Calculations on the Ta_La defect in LaAu5 in P6/mmm (1 out of 6) with SOGGA (remark: doubtful: it includes the strain energy of another functional's geometry) yield a ΔE_sub of 4.73 eV. Calculations on the Al_Ge defect in VMo4GeSi2 in C2/c (1 out of 4) with r²SCAN+SOC (remark: doubtful: it includes the strain energy of another functional's geometry) yield a ΔE_sub of -0.45 eV. With PBEsol, we obtain for the Ni_Co defect (11-fold site) in CuCo2Ge2 in P2/c (1 out of 12) (remark: doubtful: it relaxed to a cell whose proportions differ from the given one's by over 8%) a ΔE_sub of -0.12 eV. With r2SCAN, we obtain for vanadium substituting for Ti in MAX-phase Ti2GaC (1 out of 16) a ΔE_sub of 0.46 eV. With vdW-DF2, we obtain for the Pb_Ca defect (6-fold site) in Ca5Ir3O12 in P-62m (1 out of 10) (remark: doubtful: it includes the strain energy of another functional's geometry) a ΔE_sub of 4.66 eV. With r2SCAN, we obtain for the In_Zn defect (5-fold site) in SrRh2Zn2 in Fmmm (1 out of 12) a ΔE_sub of -0.42 eV. Calculations on the Nb_Ta defect in Ta2RuCo5 in Cmmm (1 out of 8) with OFR2 (remark: doubtful: it includes the strain energy of another functional's geometry) yield a ΔE_sub of 0.23 eV. Calculations on Zn substituting for Ag (next to 3 Ag, 12 Au and 1 Sr) in SrAu8Ag3 in Cm (1 in 9) with AM05 (remark: doubtful: it includes the strain energy of another functional's geometry) yield a ΔE_sub of 0.41 eV. Calculations on the W_Nb defect in Rb2NbSeCl5 in I4mm (1 out of 4) with LDA (remark: doubtful: it includes the strain energy of another functional's geometry) yield a ΔE_sub of 2.18 eV. Calculations on the Sn_Fe defect in MgFe2O4 in P2/m (1 out of 8) with r2SCAN yield a ΔE_sub of 1.27 eV. Calculations on Au substituting for Pd in Sc3Pd2Al3Si in P31m (1 in 12) with r²SCAN+SOC (remark: doubtful: it includes the strain energy of another functional's geometry) yield a ΔE_sub of 0.20 eV. With PBEsol, we obtain for the Rh_Si defect in hexagonal WSi2 in P6222 (1 out of 18) a ΔE_sub of 0.33 eV. Calculations on the Pb_Ti defect in HfTi4N4 in I4/m (1 out of 16) with PBEsol yield a ΔE_sub of 7.74 eV. With r2SCAN, we obtain for the Rh_Ti defect in B2 TiRu (1 out of 16) a ΔE_sub of 2.72 eV. Calculations on the Ag_Cu defect in La3Cu4Al4 in I-42m (1 out of 12) with SOGGA (remark: doubtful: it includes the strain energy of another functional's geometry) yield a ΔE_sub of -0.01 eV. Calculations on the Zr_Ti defect (next to 4 Co, 6 Ti and 4 W) in Ti4WCo3 in P4/mmm (1 out of 16) with PBEsol yield a ΔE_sub of 0.61 eV. With PBEsol, we obtain for the Cl_Se defect in BeAg2GeSe4 in I-4 (1 out of 16) a ΔE_sub of -0.01 eV. Calculations on the Zn_Li defect (4-fold site) in ordered K0.4Li0.6I in C2/m (1 out of 9) with r2SCAN yield a ΔE_sub of 3.24 eV. Calculations on the Pb_Ta defect in TaSi2 in P3212 (1 out of 9) with PET-OMAD-S (machine-learned potential) yield a ΔE_sub of 6.03 eV. Calculations on the Fe_Rh defect in RhAl3 in P42/mnm (1 out of 8) with AM05 (remark: doubtful: it includes the strain energy of another functional's geometry) yield a ΔE_sub of 0.96 eV. Calculations on the Nb_Cd defect in chalcopyrite CdSiAs2 (1 out of 10) with r2SCAN yield a ΔE_sub of 1.93 eV. With MACE-MPA-0 (machine-learned potential), we obtain for As substituting for S (site 2 of 6) in Pb3Cd5S6Te2 in Cm (1 in 12) a ΔE_sub of 1.33 eV. With vdW-DF3-opt2, we obtain for the Pb_In defect in Au6In in P4/mmm (1 out of 4) (remark: doubtful: it includes the strain energy of another functional's geometry) a ΔE_sub of 0.70 eV. With r2SCAN, we obtain for the W_V defect (8-fold site) in V3Mn4Si in R-3m (1 out of 12) (remark: doubtful) a ΔE_sub of 0.96 eV.